{"formula": "trigonal AlIn2N6Y3", "sg": "P3m1", "xc": "r2SCAN", "remark": "doubtful: it includes the strain energy of another functional's geometry", "energy of mixing ΔE_mix (reference states: YAlN2 and YInN2, both in space group P3m1) [meV per atom]": 18.39}